Task: estimate the transition-state theory on r²SCAN+rVV10 (no better than guessing on published processes) result for the initial uptake of HfCl4 after the inhibitor acetic acid (100 Pa; a layer with a one-molecule gap in each cell wherever it stays) on bare W(110) versus amorphous SiO2 with 4.1 OH per nm² (precursor at 10 Pa) (remark: this method missed its lab check on sticking probabilities; first steps on ideal surfaces, not a film's selectivity; one patch of a glass that a learned potential made; the limits are for a further step that takes 1 s or no time; the slab has a lower form; this approach missed its lab check on selectivity; uptake on SiO2 may be too low; uptake on W(110) may be too low).
Answer: lower limit of log10 r_uptake(W(110)) − log10 r_uptake(SiO₂) at 150 °C -23.1, lower limit of log10 r_uptake(W(110)) − log10 r_uptake(SiO₂) at 250 °C -22.0, upper limit of log10 of the uptake rate on W(110) over that on SiO₂ at 150 °C -13.7 and upper limit of log10 of the uptake rate on W(110) over that on SiO₂ at 250 °C -11.9